Calculated properties

Ca₅LaAu₆ (Cmmm)
functional: r2SCAN
ρ × λ (worst axis): 14.8 ×10⁻¹⁶ Ω m²

Sc₂Hf₃Al (Cmmm)
functional: r2SCAN
ρ × λ (worst axis): 20.2 ×10⁻¹⁶ Ω m²

Y₄RhAl₃ (Pmm2)
functional: r2SCAN
ρ × λ (worst axis): 63.5 ×10⁻¹⁶ Ω m²
spin polarisation of the current: 5 %

PdZn₃ (I4/mmm)
functional: r2SCAN
ρ × λ (worst axis): 9.67 ×10⁻¹⁶ Ω m²

La4AgZn (P4/mmm)
functional: r2SCAN
ρ × λ (worst axis): 29.4 ×10⁻¹⁶ Ω m²
spin polarisation of the current: -3 %

Ag₆NbF₁₂ (R3̄)
functional: r2SCAN
ρ × λ (worst axis): 473 ×10⁻¹⁶ Ω m²
spin polarisation of the current: -97 %

SrLaSn₆ (R3̄m)
functional: r2SCAN
ρ × λ (worst axis): 23.4 ×10⁻¹⁶ Ω m²

Ce₂Mo₂C₃ (C2/m)
functional: r2SCAN
ρ × λ (worst axis): 28.9 ×10⁻¹⁶ Ω m²

Ag₂GeTe₃ (Imm2)
functional: r²SCAN+rVV10
ρ × λ (worst axis): 202 ×10⁻¹⁶ Ω m²

La₄Ir₈P₇ (P2₁/m)
functional: r2SCAN
ρ × λ (worst axis): 82.6 ×10⁻¹⁶ Ω m²

Mg₂CuAuSb₂ (Pm)
functional: r2SCAN
ρ × λ (worst axis): 112 ×10⁻¹⁶ Ω m²

BiGeTe₃ (P2₁/m)
functional: r²SCAN+rVV10
ρ × λ (worst axis): 158 ×10⁻¹⁶ Ω m²

Sc₅HfPd₆ (Immm)
functional: r2SCAN
ρ × λ (worst axis): 10.5 ×10⁻¹⁶ Ω m²

Ca₃Ni₂Si₂ (Pbcm)
functional: r2SCAN
ρ × λ (worst axis): 123 ×10⁻¹⁶ Ω m²

HgAuUTe₃ (Cmcm)
functional: r²SCAN+rVV10
ρ × λ (worst axis): 146 ×10⁻¹⁶ Ω m²
spin polarisation of the current: -2 %

Li₂Eu₅O₈ (C2/m)
functional: r2SCAN
ρ × λ (worst axis): 175 ×10⁻¹⁶ Ω m²
spin polarisation of the current: 100 %

NiRhAl₂ (P4/mmm)
functional: r2SCAN
ρ × λ (worst axis): 11.7 ×10⁻¹⁶ Ω m²

Zr3B4 (Immm)
functional: r2SCAN
ρ × λ (worst axis): 25.1 ×10⁻¹⁶ Ω m²
spin polarisation of the current: 3 %

Mg₄Ga₅ (C2/m)
functional: r2SCAN
ρ × λ (worst axis): 18.2 ×10⁻¹⁶ Ω m²

Sr2IrPdGa4 (Amm2)
functional: r2SCAN
ρ × λ (worst axis): 26.7 ×10⁻¹⁶ Ω m²

TiRhPdAl (I4̄m2)
functional: r2SCAN
ρ × λ (worst axis): 43.3 ×10⁻¹⁶ Ω m²

FeIr₂ (C2/m)
functional: r2SCAN
ρ × λ (worst axis): 15.2 ×10⁻¹⁶ Ω m²

Cs₂TlBi₂ (C2/c)
functional: r²SCAN+rVV10
ρ × λ (worst axis): 169 ×10⁻¹⁶ Ω m²

MnNi₅ (Amm2)
functional: r2SCAN
ρ × λ (worst axis): 11.9 ×10⁻¹⁶ Ω m²
spin polarisation of the current: 60 %

CaPdGa2 (Cmcm)
functional: r2SCAN
ρ × λ (worst axis): 16.4 ×10⁻¹⁶ Ω m²

MoPd₈Pt₂ (P1̄)
functional: r2SCAN
ρ × λ (worst axis): 16.7 ×10⁻¹⁶ Ω m²

BaMg₃Ag (P6₃/mmc)
functional: r2SCAN
ρ × λ (worst axis): 18.2 ×10⁻¹⁶ Ω m²

Ca₂Au₃Ga (Pmm2)
functional: r2SCAN
ρ × λ (worst axis): 22.7 ×10⁻¹⁶ Ω m²

ScZn2Al (P4/mmm)
functional: r2SCAN
ρ × λ (worst axis): 9.82 ×10⁻¹⁶ Ω m²

LuNiAl₂ (Cmcm)
functional: r2SCAN
ρ × λ (worst axis): 25.1 ×10⁻¹⁶ Ω m²

Mg₂CuIn (P6₃/mmc)
functional: r2SCAN
ρ × λ (worst axis): 20.2 ×10⁻¹⁶ Ω m²

Ba3MgGa4 (Pmmn)
functional: r2SCAN
ρ × λ (worst axis): 115 ×10⁻¹⁶ Ω m²